First-principles data

Compound & Case & Theory & Remark & Core-level P 2p3/2 binding-energy shift (relative to P bonded to 3 C in gaseous PEt3) [eV] \\
\hline
low-cristobalite SiO2 (101) facet terminated by single silanols at 4.9/nm² & P atom (in a molecule with no bond to the surface; bonded to 3 C) of intact adsorbed PEt3, coverage = 0.61/nm2 & HSE06 ΔSCF on r²SCAN+rVV10 geometries & not checked against measurements & 0.25 \\